Calculated properties

- NbSe4V (P-6m2): r2SCAN+rVV10 size of the V NMR quadrupolar coupling CQ 7.48 MHz, max. NQR freq. (V) 1.60 MHz
- Al4Ca3Si2 (P-62m): DFT (r2SCAN) calcium 3d density of states at the Fermi energy per eV per calcium atom 0.34, aluminum 3p density of states at the Fermi energy per eV per aluminum atom 0.30, silicon 3p density of states at the Fermi energy per eV per silicon atom 0.29